When CaSc4Pd5 [P4/mmm, no. 123] is calculated with vdW-DF3-opt2, the electronic density of states near the Fermi level (within about 0.2 eV) is 0.585 states/eV per atom. We ran LDA on a slab model of the (001) surface of LaSn (ca. 13 Å thick) and found that its electronic density of states near the Fermi level (within about 0.2 eV) is 0.872 states/eV per atom. When Ti4IrAu (110) [P4/mmm, no. 123] (thickness t = 4.3 Å) is calculated with LDA, the electronic density of states near the Fermi level (within about 0.2 eV) is 1.849 states/eV per atom. We ran r2SCAN on TaNbN [P2_1/m, no. 11] and found that its electronic density of states near the Fermi level (within about 0.2 eV) is 0.411 states/eV per atom. We ran HSE06 on Mn2CoZn (110) [F-43m, no. 216] (thickness t = 8.0 Å) and found that its electronic density of states near the Fermi level (within about 0.2 eV) is 0.295 states/eV per atom, its spin polarisation near the Fermi level is -2.37 % and its maximum site-projected spin moment is 4.107 μ_B. When the (001) surface of Cr2Ta2C3 [C2/m] (9.7 Å film) is calculated with BEEF-vdW, the electronic density of states near the Fermi level (within about 0.2 eV) is 0.553 states/eV per atom, the spin polarisation near the Fermi level is -14.70 % and the maximum site-projected spin moment is 1.021 μ_B. When Ta3Ru4Al (11-20) [R-3m, no. 166] (thickness t = 8.7 Å) is calculated with PBEsol, the electronic density of states near the Fermi level (within about 0.2 eV) is 0.568 states/eV per atom. We ran r2SCAN on the (100) surface of NbFe4B2 [Cmmm] (8.4 Å film) and found that its electronic density of states near the Fermi level (within about 0.2 eV) is 0.733 states/eV per atom, its spin polarisation near the Fermi level is -30.01 % and its maximum site-projected spin moment is 2.834 μ_B. We ran r2SCAN+SOC on VSn [P6/mmm, no. 191] (remark: doubtful: the average over energy may be far from the value at the Fermi level itself, and can even change the other way) and found that its electronic density of states near the Fermi level (within about 0.2 eV) is 0.763 states/eV per atom. When a sheet of WVS4 [Pmma] (1 layer) is calculated with r2SCAN, the electronic density of states near the Fermi level (within about 0.2 eV) is 0.442 states/eV per atom. We ran LDA on Zr2AlC (11-20) [R-3m, no. 166] (thickness t = 8.2 Å) and found that its electronic density of states near the Fermi level (within about 0.2 eV) is 0.738 states/eV per atom. We ran vdW-DF3-opt1 on MoNiAu2 [P4mm, no. 99] and found that its electronic density of states near the Fermi level (within about 0.2 eV) is 0.716 states/eV per atom and its average v_F is 3.753 10⁵ m/s. We ran HSE06 on Cu8Si (101) [I4/mmm, no. 139] (thickness t = 13.1 Å) and found that its electronic density of states near the Fermi level (within about 0.2 eV) is 0.215 states/eV per atom. When ZrTiSn (10-10) [P-62m, no. 189] (thickness t = 6.4 Å) is calculated with r2SCAN, the electronic density of states near the Fermi level (within about 0.2 eV) is 1.630 states/eV per atom. We ran HSE06 on the (11-20) surface of TaWN2 [P3m1] (6.0 Å film) (remark: doubtful: the cells may differ in a second way, such as a distortion that only some of them made, so their differences needn't come from the stated change) and found that its electronic density of states near the Fermi level (within about 0.2 eV) is 0.258 states/eV per atom. We ran HSE06 on PdAuAl4 (101) [P4/mmm, no. 123] (thickness t = 10.3 Å) and found that its electronic density of states near the Fermi level (within about 0.2 eV) is 0.311 states/eV per atom. When a slab model of the (100) surface of Hf3Al2 (thickness ≈ 11 Å, Ga substituted for the outermost Al) is calculated with PBEsol, the electronic density of states near the Fermi level (within about 0.2 eV) is 1.092 states/eV per atom. We ran PBEsol on Zr3ZnO [Cmcm, no. 63] and found that its electronic density of states near the Fermi level (within about 0.2 eV) is 0.721 states/eV per atom, its modulus of rigidity (Hill average) is 76.21 GPa, its polycrystalline Young's modulus (Hill) is 194.4 GPa, its polycrystalline Poisson's ratio ν (Hill average) is 0.276, its longitudinal sound velocity v_l (polycrystalline) is 5.864 km s⁻¹ and its polycrystalline transverse sound velocity is 3.263 km s⁻¹. We ran AM05 on YPd2Si (10-10) [P6_3/mmc, no. 194] (thickness t = 7.3 Å) and found that its electronic density of states near the Fermi level (within about 0.2 eV) is 0.766 states/eV per atom. We ran r2SCAN+rVV10 on Zr5Fe4Co (110) [P4/mmm, no. 123] (thickness t = 4.4 Å) and found that its electronic density of states near the Fermi level (within about 0.2 eV) is 1.002 states/eV per atom, its spin polarisation near the Fermi level is -41.00 % and its maximum site-projected spin moment is 2.503 μ_B. We ran LDA on Pt3Zn2 (10-11) [R-3m, no. 166] (thickness t = 9.7 Å) and found that its electronic density of states near the Fermi level (within about 0.2 eV) is 0.586 states/eV per atom. We ran PBEsol on the (110) surface of V5WRu4 [P4/mmm] (4.2 Å film) (remark: doubtful) and found that its electronic density of states near the Fermi level (within about 0.2 eV) is 1.100 states/eV per atom. When CaMgY2 (110) [P4/mmm, no. 123] (thickness t = 7.9 Å) is calculated with r2SCAN, the electronic density of states near the Fermi level (within about 0.2 eV) is 1.295 states/eV per atom. We ran PBEsol on RuCo3 (11-20) [P-6m2, no. 187] (thickness t = 6.4 Å) and found that its electronic density of states near the Fermi level (within about 0.2 eV) is 1.309 states/eV per atom, its spin polarisation near the Fermi level is -37.23 % and its maximum site-projected spin moment is 1.891 μ_B. When Ag2Te2Se (001) [C2/m, no. 12] (thickness t = 17.1 Å) is calculated with r2SCAN, the electronic density of states near the Fermi level (within about 0.2 eV) is 0.662 states/eV per atom. When CaLa4Y (101) [P4/mmm, no. 123] (thickness t = 10.7 Å) is calculated with r2SCAN, the electronic density of states near the Fermi level (within about 0.2 eV) is 1.475 states/eV per atom. We ran LDA on Ga2NAs [R3m, no. 160] and found that its electronic density of states near the Fermi level (within about 0.2 eV) is 0.122 states/eV per atom. When LaNiGe2 (001) [Cmcm, no. 63] (thickness t = 4.2 Å) is calculated with LDA, the electronic density of states near the Fermi level (within about 0.2 eV) is 0.899 states/eV per atom. We ran PBEsol on the (010) surface of Co3NiCu3 [Imm2] (8.7 Å film) and found that its electronic density of states near the Fermi level (within about 0.2 eV) is 0.894 states/eV per atom, its spin polarisation near the Fermi level is -61.91 % and its maximum site-projected spin moment is 1.867 μ_B. When TiCo6Al5 (010) [Cmmm, no. 65] (thickness t = 18.1 Å) is calculated with r2SCAN, the electronic density of states near the Fermi level (within about 0.2 eV) is 0.536 states/eV per atom. We ran SOGGA on TaWC2 (11-20) [P-6m2, no. 187] (thickness t = 5.9 Å) and found that its electronic density of states near the Fermi level (within about 0.2 eV) is 0.659 states/eV per atom. We ran BLYP on Ni2CuIn [I-4m2, no. 119] and found that its electronic density of states near the Fermi level (within about 0.2 eV) is 0.551 states/eV per atom and its average v_F is 5.273 10⁵ m/s.